Calculated properties

With OFR2, we obtain for monoclinic Ba<sub>3</sub>Sr<sub>3</sub>TiO<sub>8</sub> in C2/m (remark: doubtful: it includes the strain energy of another functional's geometry) an energy of formation of -2.82 eV per atom.

Calculations on a neutral Pd vacancy (VPd) in monoclinic CaMg<sub>11</sub>Pd in C2/m (simulation box of 52 atoms) with DFT-r2SCAN yield a density of states within about 0.4 eV of the Fermi level of 0.458 states/eV per atom.

Calculations on Li substituting for Zn in Sr2ZnIn2 in C2/m (1 in 6) with DFT-r2SCAN yield a density of states within about 0.4 eV of the Fermi level of 0.642 states/eV per atom.

Calculations on the hexagonal Mg<sub>3</sub>Y<sub>3</sub>CuZn<sub>2</sub> (10-10) surface in P-62m (12.8 Å thick layer) with DFT-HSE06 yield a density of states within about 0.2 eV of the Fermi level of 0.735 states/eV per atom.